First-principles data

Crystal; Symmetry; Method; Formation energy [eV per atom]
Hf2Ti3CN4; I4mm; PBEsol; -1.7